Simulation summary

According to HSE06 on r2SCAN geometries, a Zn atom (with a share of the trapped electrons; neighbours O at 1.94 and 2.09 Å; nearest metal Zn at 2.36 Å; 2.7 Å from the defect) at interstitial H (charge -1; as a hydroxyl; nearest metals Zn at 2.4 Å, Ga at 2.4 Å, Zn at 2.4 Å, Zn at 2.7 Å and Zn at 2.7 Å) in a-GaZnO (Ga:Zn = 1:2) (remark: such values missed their lab check; a learned potential made the glass; metals trap two of the electrons, and in HSE06 such forms are almost never as stable as charge +1; the sign means little, as η is near 1) has a quadrupole coupling C_Q of ⁶⁷Zn of 41.3 MHz and a field-gradient asymmetry η of 0.92. According to LAK on r2SCAN geometries, a Zn atom (bonded to 5 O; 2.47 Å from the defect) at an O vacancy (charge +2; the missing O was bonded to 1 In, 1 Ga and 2 Zn; nearest metals Zn at 1.9 Å, Ga at 2.4 Å, Zn at 2.5 Å, In at 2.6 Å and Ga at 3.4 Å) in glassy InGaZnO<sub>4</sub> (remark: such values missed their lab check; a learned potential made the glass; includes a lasting rearrangement of the glass) has a quadrupole coupling C_Q of ⁶⁷Zn of 11.3 MHz. According to HSE06 on r2SCAN geometries, a Zn atom (bonded to 4 O; 3.56 Å from the defect) at an O vacancy (charge 0; the missing O was bonded to 4 Zn; nearest metals Zn at 1.4 Å, Zn at 1.7 Å, Zn at 2.1 Å, Zn at 2.5 Å and Zn at 3.6 Å) in a-InZnO (In:Zn = 1:5) (remark: such values missed their lab check; a learned potential made the glass) has a quadrupole coupling C_Q of ⁶⁷Zn of 21.7 MHz. At the r2SCAN with semicore states level, a Zn atom (bonded to 6 O at 1.99 to 2.37 Å) in amorphous phase of In-Ga-Zn-O with 2:2:1 cation stoichiometry (pristine, quenched model 3) (remark: such values missed their lab check; a learned potential made the glass) shows a quadrupole coupling C_Q of ⁶⁷Zn of 19.7 MHz. According to DFT (r2SCAN), a Zn atom (bonded to 5 O; to 4 O without the defect; 2.38 Å from the defect) at interstitial H (charge -1; as a hydroxyl; nearest metals Zn at 2.4 Å, Zn at 2.4 Å, Zn at 2.6 Å, Ga at 2.7 Å and Ga at 2.8 Å) in amorphous phase of In-Ga-Zn-O with 1:3:6 cation stoichiometry (remark: such values missed their lab check; a learned potential made the glass; metals trap two of the electrons, and in HSE06 such forms are almost never as stable as charge +1; includes a lasting rearrangement of the glass) has a quadrupole coupling C_Q of ⁶⁷Zn of -10.4 MHz and a field-gradient asymmetry η of 0.27. At the DFT (r2SCAN) level, a Zn atom (bonded to 4 O; 2.47 Å from the defect) at interstitial H (charge -1; as H on metal; nearest metals Zn at 1.7 Å, Zn at 1.7 Å, Zn at 2.5 Å, Zn at 2.7 Å and Zn at 2.8 Å) in a-InZnO (In:Zn = 1:3) (remark: such values missed their lab check; a learned potential made the glass; usually not the lowest form at this charge) shows a quadrupole coupling C_Q of ⁶⁷Zn of -25.7 MHz and a field-gradient asymmetry η of 0.13. At the DFT (r2SCAN) level, a Zn atom (bonded to 3 O and 1 H; to 4 O without the defect; 1.75 Å from the defect) at interstitial H (charge -1; as H on metal; nearest metals Zn at 1.7 Å, Zn at 1.8 Å, In at 2.4 Å, In at 3.2 Å and Ga at 3.2 Å) in amorphous phase of In-Ga-Zn-O with 4:2:3 cation stoichiometry (remark: such values missed their lab check; a learned potential made the glass; usually not the lowest form at this charge; includes a lasting rearrangement of the glass) shows a quadrupole coupling C_Q of ⁶⁷Zn of 17.6 MHz and a field-gradient asymmetry η of 0.81. According to LAK on r2SCAN geometries, a Zn atom (bonded to 4 O; 2.77 Å from the defect) at interstitial H (charge +1; as a hydroxyl; nearest metals Ga at 2.4 Å, Zn at 2.5 Å, Zn at 2.6 Å, Zn at 2.8 Å and Ga at 2.9 Å) in amorphous In-Ga-Zn oxide (In:Ga:Zn = 1:1:2) (remark: such values missed their lab check; a learned potential made the glass) has a quadrupole coupling C_Q of ⁶⁷Zn of 11.7 MHz.